Computed values

| Formula | Case | Theory | Remark | ΔEB(Al 2p3/2) relative to the substrate line [eV] |
|---|---|---|---|---|
| Al2O3(0001) (α phase, clean surface) | surface Al atom (bonded to 3 O, and to N of the adsorbate; 0.5 Å above the adsorbate-free surface's top heavy atom) beside the adsorbed product of the step Hf(NEtMe)4 → Hf(NEtMe)3* + NEtMe*, adsorbate coverage of 0.73 per nm² | HSE06 ΔSCF on r2SCAN+rVV10 geometries | its lab check passed, but had no case like this; the product may have lower forms | -1.57 |